First-principles data

- F added to a regular Si-Si bond near the interface of SiO2 on unstrained Si0.5Ge0.5(001), 0.7 Å into the Si0.5Ge0.5 from interface 2: TASK (remark: one site in one model; a metastable level in HSE06; the same calculation in HSE06 missed its lab check) +1/0 trap level above the Si0.5Ge0.5 valence band edge 0.18 eV